- V_O with added H near the a-HfO2/a-SiO2 interface, 1.5 Å into the a-SiO2 from interface 1: HSE06 (remark: one site in one model; a metastable level; the defect moves or rebonds away from this site; includes a wider rearrangement of the stack; this method missed its lab check) (0/-1) charge transition level above the a-HfO2 VBM 3.36 eV